Computed values

crystal & space group & system & functional & remark & result \\
\hline
FeIr3 & Pm-3m & on the lattice of UIr3 & LDA & - & elastic constant C12 72.15 GPa; elastic constant C44 110.5 GPa; largest spin moment on one atom 3.020 μB; Poisson's ratio (Hill average) 0.192; longitudinal speed of sound in a polycrystal 3.896 km/s; transverse speed of sound in a polycrystal 2.404 km/s \\
NiV$_6$P & P$\bar{3}$ & - & HSE06 & doubtful: it includes the strain energy of another functional's geometry & energy relative to the Pm-3 order -7.477 meV/atom \\
CdSnSSe & P2/m & -2.4% biaxial strain in the (001) plane & WC & - & calculated band gap 0.00 eV \\
Pt$_2$TaSe$_3$Te$_3$ & P3m1 & on the lattice of VPt2Se3Te3 & v2-sregTM & - & density of states within about 0.2 eV of the Fermi level 0.433 states/eV per atom \\
Cu$_5$O$_8$ & F$\bar{4}$3m & - & PBEsol & - & density of states within about 0.4 eV of the Fermi level 0.754 states/eV per atom; spin polarisation near the Fermi level 45.79 %; largest spin moment on one atom 0.534 μB \\
Rb2Hg3Sn2S8 & P-1 & - & HSE06 & doubtful: it relaxed to a cell whose proportions differ from the given one's by over 8% & volume 31.6 Å³/atom \\
Sc3CoGa3Ge2 & P-62m & +1.5% uniaxial strain along [1-100], other dimensions held & r2SCAN & - & mean distance to the nearest neighbour 2.578 Å; shortest distance from Sc to its first shell of neighbours 2.641 Å; longest distance from Sc to its first shell of neighbours 3.174 Å \\
CoCu$_2$S$_3$ & Pmmn & +0.5% uniaxial strain along [001] & PBEsol & - & density of states within about 0.4 eV of the Fermi level 0.667 states/eV per atom; energy relative to the unstrained cell 0.063 meV/atom; uniaxial stress, positive in tension 0.110 GPa \\
C$_2$H$_9$N$_5$O$_7$ & P$\bar{1}$ & - & r2SCAN & - & calculated band gap 2.08 eV \\
Mg$_4$Mn$_4$WCr$_3$Mo$_4$ & P$\bar{4}$3m & - & PBEsol+DMFT & - & largest lasting moment of a d shell in the paramagnet 2.114 μB; largest instantaneous moment of a d shell 2.820 μB \\
Ca3Re2O7 & I4/mmm & - & PET-MAD-S 1.6 (machine-learned potential) & - & volume 12.5 Å³/atom \\
CO$_2$ (carbon dioxide) & Pnma & started as Pnma & SCAN+rVV10 & - & calculated smallest direct gap 7.286 eV \\
Na$_2$H$_{11}$PO$_8$ & Pmn2$_1$ & +1.5% uniaxial strain along [100] & r²SCAN+D3(BJ)-ATM & - & calculated smallest direct gap 6.003 eV \\
Ru$_4$WTi$_5$ & P4/mmm & on the lattice of V5WRu4 & PBEsol & - & bulk modulus 310 GPa \\
YF$_3$ (yttrium fluoride) & P6$_3$/mmc & on the lattice of PuF3 & r2SCAN & - & calculated band gap 7.65 eV \\
Pb$_2$LaNaO$_6$ & P4/mmm & - & optB88-vdW & - & calculated band gap 0.00 eV \\
ordered Mg$_{0.5}$Zn$_{0.5}$Se & P$\bar{6}$m2 & +1% uniaxial strain along [0001] & PET-MAD-S 1.6+D3(BJ) (machine-learned potential) & - & energy relative to the unstrained cell 0.469 meV/atom; uniaxial stress, positive in tension 0.612 GPa \\
CaC$_2$ (calcium carbide) & I4/mmm & +4.5% biaxial strain in the (001) plane & PBEsol & - & static dielectric constant 13.9 \\
Zn$_4$CdMgSe$_6$ & P3m1 & -0.75% uniaxial strain along [1-100] & r²SCANh & - & calculated smallest direct gap 2.035 eV \\
PbMo$_3$O$_8$ & Immm & - & r2SCAN & - & net magnetic moment 0.33 μB/atom \\
HfSi (hafnium monosilicide) & Fm$\bar{3}$m & - & MACE-MPA-0 (machine-learned potential) & - & shear modulus (Hill average) 49.86 GPa; Young's modulus (Hill average) 130.2 GPa; energy relative to the Pnma structure 264.3 meV/atom; Poisson's ratio (Hill average) 0.306; longitudinal speed of sound in a polycrystal 4.446 km/s; transverse speed of sound in a polycrystal 2.350 km/s \\
TaHf5O12 & C2/m & - & PBEsol & - & calculated band gap 0.00 eV \\
Sn$_2$Cd$_2$MgS$_5$ & R$\bar{3}$m & - & LDA & doubtful: the gap is so narrow that the bands may be inverted & mean electron effective mass 0.22 m_e \\
InAlNSb & P3m1 & - & WC & doubtful: it includes the strain energy of another functional's geometry & formation energy -0.23 eV/atom \\
CTi$_2$ & P$\bar{3}$m1 & - & r²SCAN+rVV10 & - & density of states within about 0.2 eV of the Fermi level 0.709 states/eV per atom; mean Fermi velocity 2.720 10⁵ m/s \\
SnGeSTe & Pm & - & PBEsol & - & mean electron effective mass 0.28 m_e \\
ZnLiTlS$_2$ & I$\bar{4}$m2 & - & PBEsol & - & volume 19.8 Å³/atom \\
Au$_3$Cr & Pm$\bar{3}$m & spins parallel & MS0 & - & net magnetic moment 1.14 μB/atom \\
SnZrHfS$_6$ & R$\bar{3}$ & - & r²SCAN+D3(BJ) & - & formation energy -1.41 eV/atom \\
Re$_4$NbTa$_2$ & C2/m & - & optB86b-vdW & - & density of states within about 0.2 eV of the Fermi level 0.631 states/eV per atom \\
Al$_5$InNAs$_5$ & Pmm2 & - & PBEsol & - & bulk modulus 80 GPa \\
K2ScTlCl6 & R3 & R3 order with 80% unlike pairs & PBEsol & - & formation energy -1.88 eV/atom \\